Compound	Space group	Method	Result
CdGe5Br12	C2/m	r2SCAN with spin–orbit coupling	VB spin splitting 0.00 meV; spin-splitting parameter α of the valence band 0.00 eV Å; spin splitting of the conduction band 0.00 meV; coefficient α of the linear-in-k spin splitting in the conduction band 0.00 eV Å
LiB13C2	Imma	r2SCAN with spin–orbit coupling	VB spin splitting 0.00 meV; spin-splitting parameter α of the valence band 0.00 eV Å; spin splitting of the conduction band 0.00 meV; coefficient α of the linear-in-k spin splitting in the conduction band 0.00 eV Å
FrKAuSb	P21/m	r2SCAN with spin–orbit coupling	VB spin splitting 0.00 meV; spin-splitting parameter α of the valence band 0.00 eV Å; spin splitting of the conduction band 0.00 meV; coefficient α of the linear-in-k spin splitting in the conduction band 0.00 eV Å
SrSe2	Pnma	r2SCAN with spin–orbit coupling	VB spin splitting 0.00 meV; spin-splitting parameter α of the valence band 0.00 eV Å; spin splitting of the conduction band 0.00 meV; coefficient α of the linear-in-k spin splitting in the conduction band 0.00 eV Å
BeRb2Cl4	P2_1/m	r2SCAN with spin–orbit coupling	VB spin splitting 0.00 meV; spin-splitting parameter α of the valence band 0.00 eV Å; spin splitting of the conduction band 0.00 meV; coefficient α of the linear-in-k spin splitting in the conduction band 0.00 eV Å
KTaAs2O8	C2/m	r2SCAN with spin–orbit coupling	VB spin splitting 0.00 meV; spin-splitting parameter α of the valence band 0.00 eV Å; spin splitting of the conduction band 0.00 meV; coefficient α of the linear-in-k spin splitting in the conduction band 0.00 eV Å
BiAgNa2	Cmcm	r2SCAN with spin–orbit coupling	VB spin splitting 0.00 meV; spin-splitting parameter α of the valence band 0.00 eV Å; spin splitting of the conduction band 0.00 meV; coefficient α of the linear-in-k spin splitting in the conduction band 0.00 eV Å
In2WO4	P-3m1	r2SCAN with spin–orbit coupling	VB spin splitting 0.00 meV; spin-splitting parameter α of the valence band 0.00 eV Å; spin splitting of the conduction band 0.00 meV; coefficient α of the linear-in-k spin splitting in the conduction band 0.00 eV Å
Sn2AgKBr6	P1	r2SCAN with spin–orbit coupling	VB spin splitting 49 meV; spin-splitting parameter α of the valence band 0.48 eV Å; spin splitting of the conduction band 120 meV; coefficient α of the linear-in-k spin splitting in the conduction band 0.53 eV Å
Ag6V2O13As2	C2/c	r2SCAN with spin–orbit coupling	VB spin splitting 0.00 meV; spin-splitting parameter α of the valence band 0.00 eV Å; spin splitting of the conduction band 0.00 meV; coefficient α of the linear-in-k spin splitting in the conduction band 0.00 eV Å
NbTaNa2Se4	P-6m2	r2SCAN with spin–orbit coupling	VB spin splitting 350 meV; spin splitting of the conduction band 14 meV
C8H6N2O3	P2_1/c	r2SCAN with spin–orbit coupling	VB spin splitting 0.00 meV; spin-splitting parameter α of the valence band 0.00 eV Å; spin splitting of the conduction band 0.00 meV; coefficient α of the linear-in-k spin splitting in the conduction band 0.00 eV Å
C7H6Cl2N2O	P2_1/c	r2SCAN with spin–orbit coupling	VB spin splitting 0.00 meV; spin-splitting parameter α of the valence band 0.00 eV Å; spin splitting of the conduction band 0.00 meV; coefficient α of the linear-in-k spin splitting in the conduction band 0.00 eV Å
SnON	C2/m	r2SCAN with spin–orbit coupling	VB spin splitting 0.00 meV; spin-splitting parameter α of the valence band 0.00 eV Å; spin splitting of the conduction band 0.00 meV; coefficient α of the linear-in-k spin splitting in the conduction band 0.00 eV Å
Sb2TeI	R-3m	r2SCAN with spin–orbit coupling	VB spin splitting 0.00 meV; spin-splitting parameter α of the valence band 0.00 eV Å; spin splitting of the conduction band 0.00 meV; coefficient α of the linear-in-k spin splitting in the conduction band 0.00 eV Å
ScBiF6	R-3	r2SCAN with spin–orbit coupling	VB spin splitting 0.00 meV; spin-splitting parameter α of the valence band 0.00 eV Å; spin splitting of the conduction band 0.00 meV; coefficient α of the linear-in-k spin splitting in the conduction band 0.00 eV Å
K2ZnGeS4	I-4	r2SCAN with spin–orbit coupling	VB spin splitting 0.00 meV; spin-splitting parameter α of the valence band 0.05 eV Å; spin splitting of the conduction band 0.00 meV
ScCsGeS3	P2_1/m	r2SCAN with spin–orbit coupling	VB spin splitting 0.00 meV; spin-splitting parameter α of the valence band 0.00 eV Å; spin splitting of the conduction band 0.00 meV; coefficient α of the linear-in-k spin splitting in the conduction band 0.00 eV Å
Na4OsH6	R-3c	r2SCAN with spin–orbit coupling	VB spin splitting 0.00 meV; spin-splitting parameter α of the valence band 0.00 eV Å; spin splitting of the conduction band 0.00 meV; coefficient α of the linear-in-k spin splitting in the conduction band 0.00 eV Å
ReLaSrN4	P2_1/m	r2SCAN with spin–orbit coupling	VB spin splitting 0.00 meV; spin-splitting parameter α of the valence band 0.00 eV Å; spin splitting of the conduction band 0.00 meV; coefficient α of the linear-in-k spin splitting in the conduction band 0.00 eV Å
NaBa4CuO10C2	I-42m	r2SCAN with spin–orbit coupling	VB spin splitting 0.00 meV; spin splitting of the conduction band 0.00 meV
C3H7O5P	P2_1/c	r2SCAN with spin–orbit coupling	VB spin splitting 0.00 meV; spin-splitting parameter α of the valence band 0.00 eV Å; spin splitting of the conduction band 0.00 meV; coefficient α of the linear-in-k spin splitting in the conduction band 0.00 eV Å
C10H12O4	P-1	r2SCAN with spin–orbit coupling	VB spin splitting 0.00 meV; spin-splitting parameter α of the valence band 0.00 eV Å; spin splitting of the conduction band 0.00 meV; coefficient α of the linear-in-k spin splitting in the conduction band 0.00 eV Å
PbSCNCl	Pnma	r2SCAN with spin–orbit coupling	VB spin splitting 0.00 meV; spin-splitting parameter α of the valence band 0.00 eV Å; spin splitting of the conduction band 0.00 meV; coefficient α of the linear-in-k spin splitting in the conduction band 0.00 eV Å
Be2NaCsF6	C2/c	r2SCAN with spin–orbit coupling	VB spin splitting 0.00 meV; spin-splitting parameter α of the valence band 0.00 eV Å; spin splitting of the conduction band 0.00 meV; coefficient α of the linear-in-k spin splitting in the conduction band 0.00 eV Å
Zn2Cd2CsAs3	P4mm	r2SCAN with spin–orbit coupling	VB spin splitting 0.00 meV; spin splitting of the conduction band 0.00 meV
C6H5O3PSn (tin(II) phenylphosphonate)	Cc	r2SCAN with spin–orbit coupling	VB spin splitting 1 meV; spin splitting of the conduction band 12 meV
Cs2CdSnSe4	I-42m	r2SCAN with spin–orbit coupling	VB spin splitting 0.00 meV; spin splitting of the conduction band 0.00 meV
La3SbO4Cl4	Pmm2	r2SCAN with spin–orbit coupling	VB spin splitting 0.00 meV; spin splitting of the conduction band 0.00 meV; coefficient α of the linear-in-k spin splitting in the conduction band 0.07 eV Å
NaCs2As7	P2_1/c	r2SCAN with spin–orbit coupling	VB spin splitting 0.00 meV; spin-splitting parameter α of the valence band 0.00 eV Å; spin splitting of the conduction band 0.00 meV; coefficient α of the linear-in-k spin splitting in the conduction band 0.00 eV Å
VIrPdO6	P-31c	r2SCAN with spin–orbit coupling	VB spin splitting 0.00 meV; spin-splitting parameter α of the valence band 0.00 eV Å; spin splitting of the conduction band 0.00 meV; coefficient α of the linear-in-k spin splitting in the conduction band 0.00 eV Å
SnGa3LaS7	P2_1/c	r2SCAN with spin–orbit coupling	VB spin splitting 0.00 meV; spin-splitting parameter α of the valence band 0.00 eV Å; spin splitting of the conduction band 0.00 meV; coefficient α of the linear-in-k spin splitting in the conduction band 0.00 eV Å